[r²SCAN+rVV10] Se4 Sr1 Tl2 U1 (P2/m, #10): nearest neighbours (U–Se) = 2.80 Å, nearest neighbours (Sr–Se) = 3.06 Å, nearest neighbours (Tl–Se) = 3.22 Å